crystal  space group  system  functional  vacuum work function [eV]
Ti3SnC  P4/mbm  (100) surface, 5.9 Å film  HSE06  2.58
hexagonal lanthanum zinc aluminum silicide La3ZnAl3Si2  P-62m  (10-10) surface, d_slab = 6.2 Å  r2SCAN  2.45
orthorhombic intermetallic Ta3WMo2  Cmmm  (100) surface, d_slab = 6.9 Å  HSE06  4.92
rhombohedral intermetallic AgCu8  R-3  (10-11) surface, d_slab = 7.6 Å  PBEsol  4.48
tetragonal hafnium palladium hydride Hf2PdH2  I4/mmm  (101) surface, d_slab = 6.1 Å  PBEsol  3.58
triclinic intermetallic Ti4Nb2Mo  P-1  (001) surface, d_slab = 6.0 Å  r2SCAN  3.89
orthorhombic intermetallic IrAl3  Pnma  (110) surface, d_slab = 7.8 Å  LDA  4.51
SrPtGa3  Cmcm  (100) surface, 6.3 Å film  PBEsol  4.03